Ti$_{2}$Nb$_{6}$C$_{4}$AsP$_{3}$ (space group Cm) / DFT-PBEsol / formation energy -0.93 eV per atom
YAsSb (space group P4/nmm) / PBEsol+D3(BJ) (remark: doubtful: it includes the strain energy of another functional's geometry) / formation energy -0.87 eV per atom
Zr$_{5}$Co$_{2}$SiGe$_{3}$ (space group P3m1) / DFT-r2SCAN (remark: doubtful: it includes the strain energy of another functional's geometry) / formation energy -0.22 eV per atom
MoTlBr6 (space group Fm-3m) / WC / formation energy -0.65 eV per atom